Computed values

DFT-PBEsol gives tetragonal La2MnAlO6 (P4/mmm, No. 123) (under 2.5 GPa) a volume of 10.9 Å^3/atom.